Formula, Space group, System, Functional, Remark, Result
SmCu2In, Fm-3m, -, PBEsol, not the ground state, DOS within ~0.2 eV of EF 2.775 states/eV per atom; mean carrier speed at the Fermi energy 1.112 10⁵ m/s; DOS spin polarization near EF 74.85 %
ScS(101̄0) slab, P6₃/mmc, 9.2 Å slab, HISS, -, DOS within ~0.2 eV of EF 0.488 states/eV per atom
In₃NiCa₃Ge₂(101̄0) slab, P6̄2m, 12.6 Å slab, SG4, -, DOS within ~0.2 eV of EF 0.546 states/eV per atom
Pd₂Ta, I4/mmm, -, optPBE-vdW, -, DOS within ~0.2 eV of EF 0.562 states/eV per atom; mean carrier speed at the Fermi energy 3.804 10⁵ m/s
AlNdH₆, R3̄m, -, v2-sregTM, -, DOS within ~0.2 eV of EF 0.684 states/eV per atom; DOS spin polarization near EF 100 %; largest atomic spin magnetic moment 2.798 μ_B
CuO(100) slab, I4/m, 10.3 Å slab, WC, -, DOS within ~0.2 eV of EF 0.584 states/eV per atom
Al₂Au₂U(110) slab, Cmme, 4.3 Å slab, MS0, not the ground state, DOS within ~0.2 eV of EF 0.885 states/eV per atom; DOS spin polarization near EF 12.08 %; largest atomic spin magnetic moment 2.800 μ_B
CrB-type MnB(100) slab, -, 8.7 Å slab, PBEsol, -, DOS within ~0.2 eV of EF 0.710 states/eV per atom; DOS spin polarization near EF 9.27 %; largest atomic spin magnetic moment 2.468 μ_B